{"compound": "AlH(CH3) adsorbed on the Al-terminated RuAl(100) surface pre-covered by 13.0 F nm⁻²", "system": "slab area 1.07 × 10⁻¹⁴ cm² per cell", "method": "optB88-vdW//rev-vdW-DF2", "remark": "the same calculation in rev-vdW-DF2 missed its lab check on clean surfaces; a bond is so stretched that an adsorbate may be little more than its pieces; the layer rearranges into a higher form than its reference, and a lower one may exist", "ΔE_form with Al(s) and CH4(g) as reference states [eV]": -2.84}
{"compound": "wurtzite GaN", "space_group": "No. 186", "system": "technetium-for-gallium substitution, charge +2, spin 1, about C3v symmetry, nucleus: Tc with 4 N at 1.90 to 1.92 Å, part of the defect and with the most spin", "method": "HSE06", "remark": "transition-metal guests' couplings missed their lab check; the orbital term is left out, and may be large", "isotropic ⁹⁹Tc hyperfine coupling a [MHz]": -255, "technetium-99 anisotropic hyperfine coupling b (A∥ = a + 2b) [MHz]": 10.5}
{"compound": "O vacancy with extra SH, near the a-Al2O3/a-InGaZnO4 interface", "system": "a-Al2O3 side of interface 1, d = 0.6 Å", "method": "r2SCAN", "remark": "one site in one model; the glass itself may hold the carrier; the passivant doesn't stay bonded at the defect; the defect moves or rebonds away from this site; includes a wider rearrangement of the stack; its depth differs with its charge; the same calculation in HSE06 missed its lab check", "Et − Ev (+5/+3), a-InGaZnO4 [eV]": 0.35}
{"compound": "amorphous InGaZnO_x (In/Ga/Zn molar ratio 2/3/1)", "system": "O atom (bonded to 1 In, 1 Ga and 1 Zn; 3.75 Å from the defect) at an O vacancy holding two H (charge +2; as one H on metal and a hydroxyl; the missing O was bonded to 1 In and 2 Ga; nearest metals Ga at 1.9 Å, In at 2.1 Å, Ga at 2.5 Å, In at 3.1 Å and Ga at 3.5 Å)", "method": "LAK on r2SCAN geometries", "remark": "such values missed their lab check; a learned potential made the glass; the sign means little, as η is near 1", "¹⁷O quadrupolar coupling constant C_Q [MHz]": 3.69}
{"compound": "beta-Si3N4", "system": "nearest-neighbor Si_N–B_Si pair, N site with 3 Si ligands, mean bond length 1.73 Å, net spin moment 1 μB when the charge is -1 and 0 μB when it is -2, metastable geometry at charge -2", "method": "r2SCAN + one-dimensional multiphonon theory with HSE06 coupling", "remark": "one charge is never the lowest (negative U); the same atoms are lower as another defect; such values missed their lab check badly, and real capture can be far faster", "electron-capture cross section of the -1 charge state at 300 K, direct multiphonon process [cm²]": 7e-20}
{"compound": "Nb2N", "space_group": "P-31m", "system": "Y on Nb's site, rich limits set by the pure elements or spontaneous vacancies, ignoring other compounds", "method": "r2SCAN", "remark": "not checked against measurements", "solution energy of Y under Nb-rich conditions, relative to bulk Y [eV]": 0.48, "solution energy of Y under N-rich conditions, relative to bulk Y [eV]": -1.10}
{"compound": "trigonal W2C", "space_group": "P-31m", "system": "Bi_C, most favorable crystallographically distinct site", "method": "PBEsol on r2SCAN geometries", "remark": "not checked against measurements", "dissolution energy of Bi with bulk Bi and diamond as reference states [eV]": 9.27}
{"compound": "cubic Dy2O3", "space_group": "Ia-3", "system": "Ru_i", "method": "r2SCAN", "remark": "the spin is unsure; a lower state may be missing", "number of unpaired electrons (q = +5)": 3, "number of unpaired electrons (q = +4)": 2, "number of unpaired electrons (q = +3)": 1, "number of unpaired electrons (q = +2)": 0.0, "number of unpaired electrons (q = +1)": 1, "number of unpaired electrons (q = 0)": 2}